DFT results

When CsInI4 [I41] is calculated with DFT-PBE, the formation energy per atom is -0.91 eV per atom.
We ran DFT-r2SCAN on BaAc2P2 [P4/nmm] and found that its formation energy per atom is -1.40 eV per atom.
When Os2 Pd1 Se2 Ta14 [I4/mmm] (no spin) is calculated with r2SCAN+rVV10, the formation energy per atom is -0.28 eV per atom.
When Li3 Ni4 O8 Ti1 [C2/m] is calculated with DFT-r2SCAN, the formation energy per atom is -1.88 eV per atom.
We ran DFT-r2SCAN on O12 Ru3 Sr4 Zr1 [P2_1/c] and found that its formation energy per atom is -2.44 eV per atom.
When Ag1 Au1 Cl2 [P4_122] is calculated with r2SCAN+rVV10, the formation energy per atom is -0.46 eV per atom.
When Bi2 F1 O5 Ta1 [Cm] is calculated with DFT-HSE06, the formation energy per atom is -2.08 eV per atom.
When Ba(OH)2·H2O [Cm] is calculated with r2SCAN+rVV10, the formation energy per atom is -1.63 eV per atom. In the lab, Ba(OH)2(H2O) (phase not stated) shows a formation enthalpy of -299 kcal/mol (298 K).